Computed values

Task: estimate the DFT-r2SCAN result for RaBiCuS$_{3}$ (Cmcm).
Answer: formation energy -1.1 eV per atom

Task: estimate the DFT-HSE06 result for PbPdO$_{2}$ (Imma).
Answer: formation energy -0.8 eV per atom

Q: What does r2SCAN+D4 give for C$_{3}$H$_{3}$S$_{2}$Cl (Cmcm)?
A: The formation energy is 0.0 eV per atom.

Task: estimate the DFT-r2SCAN result for Ti$_{2}$MnRh (Fm$\bar{3}$m).
Answer: formation energy -0.5 eV per atom